vacuum-separated Hf₀.₅Zr₀.₅O₂ (001) slab containing 6 cation planes and constructed from the antipolar orthorhombic structure (space group Pbca), indexed on a 10.0 × 5.2 × 5.1 Å cell, Hf and Zr in alternate planes, bare, doped with 2 N for O and 1 O vacancy per 53 Å² cell, dopants in the second cation layer; PBEsol on r2SCAN+rVV10 geometries (remark: the same calculation in r2SCAN+rVV10 missed its lab check; includes a lasting rearrangement of the host; includes a move of the O vacancy to the surface; the doped film is only metastable with the dopants in the middle; includes a lasting rearrangement of the host with the dopants in the middle; includes a rearrangement of a face with the dopants in the middle); dopant segregation energy ΔE_seg from the middle of the film (negative when favoured): -0.331 eV per N